Calculated properties

Q: What does LAK with a full core hole on r2SCAN geometries give for an O atom (neighbours Ga at 1.89 Å (which has 5 O), Zn at 2.08 Å (5 O), In at 2.10 Å (6 O), In at 2.26 Å (6 O)) in amorphous In-Ga-Zn-O (In:Ga:Zn = 4:2:3) (defect-free quenched configuration #4, spectral broadening 1 eV, measured ZnO peak used as the energy calibration standard) (remark: not checked against measurements; a learned potential made the glass)?
A: The absolute height of the 1st of 5 peaks in the oxygen K-edge absorption spectrum is 1.14 Mb, the O K-edge XAS peak cross-section (peak 2 of 5) is 0.58 Mb, the O K-edge XAS peak height (absolute cross section, 3rd of 5 peaks) is 0.68 Mb, the O K-edge absorption cross section at the 4th of 5 peaks is 0.64 Mb and the O K-edge absorption cross section at the 5th of 5 peaks is 0.41 Mb.